r2SCAN+rVV10 run on amorphous HfO2 with 6.7 F per nm², ligand transfer F* + SOCl2 → Cl* + SOFCl, which hands Cl to a top Hf atom (originally bonded to 5 F and 1 O), 1.19 nm² cell (remark: one patch of a glass that a learned potential made; the surface is metastable, as it has a lower form) finished: r(Cl-Hf) at the TS, bond formed = 2.68 Å, r(S-F) at the TS, bond formed = 2.50 Å, S-Cl separation at the saddle point (bond broken in the reaction) = 2.50 Å, F-Hf separation at the saddle point (bond broken in the reaction) = 1.96 Å, lower-bound estimate of the imaginary harmonic frequency at the transition state = 133 cm⁻¹